Task: estimate the PBEsol ΔSCF on HSE06 geometries result for an N atom (bonded to 1 H at 1.01 Å and 2 Si at 1.70 to 1.71 Å; 1.9 Å into the amorphous SiO2 from the interface) in a stack of model of the nitrided Si(001)–SiO2 interface (remark: atoms' shifts narrowly missed their lab check; one small model of the interface).
Answer: N 1s peak position in binding energy (zero at the Si VBM, one-point experimental calibration) 398.25 eV

Task: estimate the r2SCAN-D4/SMD//B3LYP-D4 result for the aqueous cleavage of the Ta-O bond of TaO(OH)2-OTaO(OH)2 (a cluster model of Ta2O5) by acid hydrolysis with H3O⁺ (6 further explicit waters, etchant at 1 mol/L, hydrolysis) (remark: this method missed its lab check; the change with temperature is unreliable; the metal has fewer neighbors than in many solids, so may react far more easily than its film; the metal may hold too few waters; ωB97M-V's barriers on metals are below measured ones; forms with a further bridge, which can be much lower, were left out).
Answer: log10 of the Eyring rate constant per bond (s⁻¹) at 80 °C and 1 M etchant -1.0 and log10 of the Eyring rate constant per bond (s⁻¹) at 160 °C and 1 M etchant 1.4

Q: What does RPBE//rev-vdW-DF2 give for Al(CH2CHCH2)Cl* → Al(CH2CHCH2)* + Cl* on Al/Ni-terminated NiAl(110) (remark: this method puts whole depositions too far uphill)?
A: The energy change of the surface reaction, each species adsorbed on its own is 0.56 eV.

Q: What does r2SCAN give for interstitial B at the coincidence interface of tetragonal WSi2(110) with Ti-terminated TiN(111) (area per solute 0.71 nm², supercell with 4:9 surface cells, rotation angle 0.2°, in-plane strains in TiN of 1.2% and 0.4%) (remark: this method missed its lab check; an idealized interface, with no sites tried inside the TiN; the conductor would break within itself first)?
A: The effect of solute on work of separation, per solute atom, Rice-Wang (positive = cohesion-enhancing, negative = embrittling), WSi2-side fracture surface carrying the solute is -0.28 eV and the change in interfacial work of separation ΔW_sep per area, solute on the WSi2 side after fracture is -0.06 J/m^2.

Task: estimate the transition-state theory on rev-vdW-DF2//r2SCAN+rVV10 result for the reaction Ru(chd)(CO)3 → RuC9H8O3(NH2)* (in which the surface's Si-N bond parts, with what it took from the surface in brackets; Ru(chd)(CO)3 = tricarbonyl(1,3-cyclohexadiene)ruthenium) at a full inhibitor layer of acetylacetone (enol) (bound by Hacac + NH2* → C5H7O2* + NH3; 3.4 per nm²) on amorphous Si3N4 with surface densities of 4.3 NH2 and 4.3 NH per nm² (cell footprint 1.16 nm², gas pressure set to 10 Pa) (remark: not checked against measurements; from a constrained structure, not a true saddle; its edge-sharing tetrahedra may be unusually reactive; one patch of a glass that a learned potential made; the final products' energy is unknown; the slab has a lower form; with estimated vibrations).
Answer: log10 of net reaction events per site per second at 150 °C, disregarding competing reactions -51.0, log10 of net reaction events per site per second at 250 °C, disregarding competing reactions -41.8 and log10 of net reaction events per site per second at 350 °C, disregarding competing reactions -35.5

Q: What does PBEsol give for PtSn4 (Ccce) (r2SCAN structure, axes c < a < b)?
A: The G/A (ballistic) across (111) is 0.341 ×10¹⁵ S/m².

Task: estimate the PBEsol on HSE06 geometries result for the vacancy–Sn complex (V_Zn–Sn_Zn) in zinc oxide (charge +1, spin 1/2, about C1 symmetry, nucleus: Zn with 4 O at 1.94 to 2.00 Å, 2.0 Å from the atom with the most spin).
Answer: ⁶⁷Zn electric quadrupole coupling e²qQ/h 10.3 MHz and Voronoi spin population of the atom 0.015 electrons

Q: What does HSE06 give for wurtzite ZnO with Ge on 4.17% of the cation sites and compensating vacancies on 4.17% of the cation sites (stress-free, one quasi-random Zn44Ge2O48 cell) (remark: not checked against measurements)?
A: The static relative permittivity εr normal to c at constant strain is 8.29 and the low-frequency dielectric constant for E ∥ c, clamped cell is 9.96.

Q: What does transition-state theory on optB88-vdW//r2SCAN+rVV10 give for tricarbonyl(trimethylenemethane)ruthenium adsorbed on a full inhibitor layer of HCOOH (bound by HCOOH + OH* → CHO2* + H2O; 4.1 per nm²) on a-SiO2 slab with 4.1 surface OH per nm² (cell footprint 1.45 nm², gas pressure set to 10 Pa) (remark: not checked against measurements; one patch of a glass that a learned potential made; the slab has a lower form; with estimated vibrations)?
A: The log₁₀ of the equilibrium fractional surface coverage of the undissociated molecule at 250 °C, reactions excluded is -7.8.

Task: estimate the RPBE//rev-vdW-DF2 result for the reaction Mo((CH3)3CN)2(N(CH3)2)2(g) + 14 N2H4(g) → Mo(s) + HN(CH3)2(g) + CH3NCH2(g) + 8 HCN(g) + 22 NH3(g) (remark: this method missed its lab check, putting depositions too far uphill).
Answer: ΔE_rxn (electronic) -10.05 eV, ΔG_rxn (200 °C, each gas at 1 bar) -24.05 eV, ΔG_rxn (300 °C, each gas at 1 bar) -26.63 eV and ΔG_rxn (400 °C, each gas at 1 bar) -29.22 eV

Task: estimate the HSE06 on r2SCAN geometries (VASP) result for Ge-site Bi at the (111) ESF in germanium (Fd-3m) (q = 0, impurity together with the carrier it contributes, as at high dopant concentration) (remark: not checked against measurements; the cell has little or no gap).
Answer: segregation energy at the site closest to the fault plane (negative = bound) -0.026 eV and segregation energy at the lowest-energy site near the fault (negative = bound) -0.068 eV

Task: estimate the one-shot HSE06 on r2SCAN+rVV10 orbitals and geometries result for a free-standing (010) film of 6 cation layers cut from monoclinic (P21/c) HfO2 (at -1.5% biaxial strain, bare) (remark: not checked against measurements; the k-mesh can miss a band edge).
Answer: VBM depth below the mean vacuum level of the two faces 9.22 eV, Eea averaged over the two sides 3.58 eV and calculated band gap (counting any surface states) 5.65 eV

Task: estimate the LAK on r2SCAN geometries result for an In atom (bonded to 5 O; 2.74 Å from the defect) at an O vacancy (charge +2; the missing O was bonded to 3 In; nearest metals In at 2.3 Å, In at 2.5 Å, In at 2.7 Å, In at 3.2 Å and Ga at 3.5 Å) in InGaZnO4 (amorphous, quench rate = 270 K/ps) (remark: such values missed their lab check, which had only other elements; a learned potential made the glass).
Answer: indium-115 quadrupolar coupling C_Q -160 MHz

Task: estimate the PBEsol + Boltzmann transport result for Al-terminated θ-CuAl2(110) under a thin melt-quenched Ta layer (layer of 26 atoms per nm², mean of 2 samples, cut with its top layer 1.35 Å above the next (Al) layer, termination variant 1, 163 Å² surface cell) (remark: the same calculation in r2SCAN missed its lab check on pure metals; a learned potential made the layer; so thin a layer can crystallize, which makes the result depend on the cell).
Answer: surface diffuseness 1 − p (0 = fully specular) 0.940, resistivity increase due to surface scattering times film thickness, per surface, for thick films, averaged over the direction of current flow 11.74 μΩ cm nm, excess resistivity × film thickness per surface, thick-film limit, for current flow along [001] 10.56 μΩ cm nm and excess resistivity × film thickness per surface, thick-film limit, for current flow along [1-10] 12.93 μΩ cm nm

Task: estimate the r2SCAN result for a Si_3≡C• defect near the interface of SiO2 on the polar faces of 4H-SiC (0.8 Å into the 4H-SiC from interface 2, the C face, (000-1), of 4H-SiC against SiO2, total charge -1, reaction: C-H + H in a bond of the channel → bare C + H2) (remark: one path at one site in one model; the same calculation in HSE06 missed its lab check).
Answer: forward barrier height 1.03 eV, barrier height for the reverse reaction 0.86 eV and reaction energy, ΔE 0.17 eV

Q: What does HSE06 on r2SCAN geometries give for a Zn atom (bonded to 4 O; to 5 O without the defect; 2.58 Å from the defect) at an O vacancy holding one H (charge +1; as H on metal; the missing O was bonded to 2 In and 2 Zn; nearest metals Zn at 1.8 Å, In at 2.2 Å, Zn at 2.6 Å, In at 3.1 Å and Ga at 3.1 Å) in amorphous InGaZnO_x (In/Ga/Zn molar ratio 3/1/1) (remark: such values missed their lab check; a learned potential made the glass)?
A: The nuclear quadrupole coupling constant C_Q of ⁶⁷Zn is 11.2 MHz.

Task: estimate the ωB97X-D3(BJ) result for an intermediate of the gas-phase ligand exchange Ni(CH2CHCH2)Cp + AlI3 → NiCpI + Al(CH2CHCH2)I2 (singlet, both breaking and forming bonds present).
Answer: length of the Ni–C bond that is cleaved in the reaction 2.05 Å, Mayer bond index of the Ni-C bond that the reaction cleaves 1.11, length of the Al–I bond that is cleaved in the reaction 2.60 Å, Mayer bond index of the Al-I bond that the reaction cleaves 0.66, Ni-I internuclear distance for the bond formed in going from reactants to products 2.50 Å and Ni-I Mayer bond order (bond formed by the reaction) 0.74

Task: estimate the PW6B95-D3(BJ)//ωB97X-D3(BJ) result for the gas-phase ligand exchange Ni(CH2CHCH2)Cp + Al(CH3)3 → Ni(CH2CHCH2)(CH3) + Al(CH3)2Cp (remark: not checked against measurements).
Answer: ΔHTS (298 K, singlet, step 1 of 2, vs. separated reactants) 32.4 kJ mol⁻¹

Task: estimate the harmonic transition-state theory on rev-vdW-DF2 result for SiHN(CH3)2* → SiN(CH3)2* + H* on Co/Si-terminated CoSi(100) (remark: this method missed its lab check on barriers).
Answer: decadic logarithm of the forward rate coefficient in s⁻¹ at 200 °C 9.7, decadic logarithm of the forward rate coefficient in s⁻¹ at 300 °C 10.4 and decadic logarithm of the forward rate coefficient in s⁻¹ at 400 °C 10.9

Task: estimate the rev-vdW-DF2 result for the reaction Ru(hfac)2* → Ru(hfac)* + hfac* on Ru(0001) (hfac: hexafluoroacetylacetonate) (remark: this method missed its lab check).
Answer: intrinsic activation energy of the surface step, from the adsorbed reactant 1.01 eV

Q: What does transition-state theory on ωB97M-V//r2SCAN+rVV10 give for the reaction O-H* + Ru(EtCp)(NC4H4) → O-Ru(NC4H4)* + EtCpH (Ru(EtCp)(NC4H4) = (ethylcyclopentadienyl)(pyrrolyl)ruthenium) on a-Al2O3 slab with 7.2 surface OH per nm² (cell footprint 1.11 nm², gas pressure set to 10 Pa) (remark: r2SCAN+rVV10 missed its lab check on sticking probabilities; a lower path may exist; an upper limit; one patch of a glass that a learned potential made; the slab has a lower form; with estimated vibrations)?
A: The log10 of net reaction events per site per second at 150 °C, disregarding competing reactions is -23.6, the log10 of net reaction events per site per second at 250 °C, disregarding competing reactions is -15.8, the log10 of net reaction events per site per second at 350 °C, disregarding competing reactions is -10.5 and the log10 of net reaction events per site per second at 450 °C, disregarding competing reactions is -8.0.

Q: What does PBE0-D3(BJ) give for the gas-phase reaction As(OtBu)3 + NH3 → As(NH2)(OtBu)2 + tBuOH?
A: The magnitude of the imaginary vibrational frequency at the first-order saddle point is 320 cm^-1, the r‡(N···H), breaking is 1.435 Å, the r‡(As···O), breaking is 2.161 Å, the O-H distance of the forming bond at the TS is 1.074 Å and the As-N distance of the forming bond at the TS is 2.107 Å.

Q: What does LAK + Boltzmann transport with a constant relaxation time give for δ-zirconium dihydride (Fm-3m) (cell and coordinates from the r²SCAN meta-GGA) (remark: the same calculation in r2SCAN missed its lab check on Hall coefficients for a constant mean free path; the lattice has imaginary phonons at 295 K in one or more functionals)?
A: The initial slope dρ_H/dB of the ordinary Hall resistivity at 295 K (negative if electron-like) is -0.982 ×10⁻¹⁰ m³/C.

Q: What does r2SCAN+rVV10 give for the reaction Mg(C5H5)2(g) + H* → MgC5H5* + C5H6(g) (exchange with a surface group; the molecule's C atom bonds to the surface group's H atom, and the rest of the molecule stays on the surface) at a surface N atom on GaN (000-1) face covered with adsorbed hydrogen (fractional H surface coverage 0.75, slab supercell with 1.05 nm² surface area per side) (remark: not checked against measurements; a lower path may exist; includes a rearrangement after desorption)?
A: The maximum uphill energy along the full pathway through desorption, from any state to any later one is 1.46 eV.